First-principles data

Crystal, System, Method, Remark, "E(-1/-2) − E_V, with E_V of amorphous In₂O₃ [eV]"
oxygen interstitial close to the amorphous HfO₂/amorphous In₂O₃ interface, "in amorphous HfO₂, 0.3 Å away from interface 2, relaxed coordination 1 × Hf + 2 × O in charge state +2 and 3 × Hf in charge state -2", HISS, one site in one model; a metastable level in HSE06; includes a wider rearrangement of the stack; not converged with the cell's size; its depth differs with its charge; the same calculation in HSE06 missed its lab check, 1.81